First-principles data

| crystal | symmetry | case | functional | remark | energy released on relaxing charge state +1 from the equilibrium geometry of charge state 0 to its own [eV] | Huang–Rhys factor on the q = +1 potential energy surface, starting from the q = 0 structure | effective phonon frequency ħΩ for charge state +1 in the +1/0 configuration coordinate diagram [meV] | energy released on relaxing charge state 0 from the equilibrium geometry of charge state +1 to its own [eV] | Huang–Rhys factor on the q = 0 potential energy surface, starting from the q = +1 structure | effective phonon frequency ħΩ for charge state 0 in the +1/0 configuration coordinate diagram [meV] |
|---|---|---|---|---|---|---|---|---|---|---|
| monoclinic HfO2 | P2_1/c | substitutional Bi impurity at the Hf site (Bi_Hf), net magnetization 0 μB (q = +1), 1 μB (q = 0) | HISS | one charge is never the lowest (negative U); such values missed their lab check | 1.20 | 20 | 56 | 1.31 | 23 | 53 |